Simulation summary

[rSCAN] CoSiTi in P-62m (remark: doubtful: it includes the strain energy of another functional's geometry): heat of formation = -0.7 eV per atom
[r2SCAN meta-GGA] CuO6Ti2Y in Pmn2_1: heat of formation = -3.0 eV per atom
[GGA-PBEsol] Al2As3In2Sb in R3m: heat of formation = -0.2 eV per atom
[SevenNet-0 (machine-learned potential)] GePb3Te4 in P4/mmm: heat of formation = -0.3 eV per atom
[DFT-LDA] tetragonal rutile O2V, in the ferromagnetic phase (remark: doubtful: it includes the strain energy of another functional's geometry): heat of formation = -2.7 eV per atom; vs lab value: O2V (tetragonal, P42/mnm): formation enthalpy -713 kJ/mol
[rev-vdW-DF2] Cd4SSe2Te in Pmm2: heat of formation = -0.4 eV per atom
[GGA-PBE] O6Sr2TaY in Amm2 (remark: doubtful: it includes the strain energy of another functional's geometry): heat of formation = -3.1 eV per atom
[DFT-LDA] PtS4W in C2/m (remark: doubtful: it includes the strain energy of another functional's geometry): heat of formation = -0.6 eV per atom
[PET-OMAD-S (machine-learned potential)] HgS2Zn in P3m1: heat of formation = -0.5 eV per atom
[PET-OMAD-S (machine-learned potential)] Cu6SiSn in Pmm2: heat of formation = -0.1 eV per atom
[r2SCAN+D3(BJ)-ATM] stannite-type Ag2S4SnZn: heat of formation = -0.5 eV per atom
[DFT-LDA] MoN in P6_3/mmc (remark: doubtful: it includes the strain energy of another functional's geometry): heat of formation = -0.8 eV per atom; vs lab value: MoN (phase not stated): formation enthalpy -17 kcal/mol
[DFT-LDA] GeS2Sb2Te2 in I-4m2 (remark: doubtful: it includes the strain energy of another functional's geometry): heat of formation = 0.0 eV per atom
[WC] h-ScN in P63/mmc: heat of formation = -1.9 eV per atom; vs lab value: ScN (Fm-3m): formation enthalpy -67.5 kcal/mol
[r2SCAN meta-GGA] K2ZrMoO6 in P4/mmm: heat of formation = -2.6 eV per atom
[MACE-MPA-0 (machine-learned potential)] AlGaN2 in P3m1, ordered P3m1 structure with 33% unlike-atom pairs: heat of formation = -1.0 eV per atom
[optB88-vdW] O6RuSr2Ti in I4/m (remark: doubtful: it includes the strain energy of another functional's geometry): heat of formation = -2.9 eV per atom
[PBE+U] F7LiMnZr in Cmcm: heat of formation = -3.5 eV per atom
[PBE+D3(BJ)] NbS4W in P-6m2: heat of formation = -1.1 eV per atom
[GGA-PBEsol] cubic CTa: heat of formation = -0.7 eV per atom; vs lab value: formation enthalpy -144.1 kJ/mol, or -0.7467 eV/atom (298 K)
[r2SCAN meta-GGA] C2GaV in P3m1 (remark: doubtful: it includes the strain energy of another functional's geometry): heat of formation = 0.3 eV per atom
[GGA-PBE] Bi2O6PbZr in R3, ordered R3 structure with 20% unlike-atom pairs (remark: doubtful: it includes the strain energy of another functional's geometry): heat of formation = -1.7 eV per atom
[PET-MAD-S 1.6+D3(BJ) (machine-learned potential)] Br2Cs4I3Rb in P4/mmm: heat of formation = -2.1 eV per atom
[GGA-PBEsol] Al2NP in P3m1: heat of formation = -0.7 eV per atom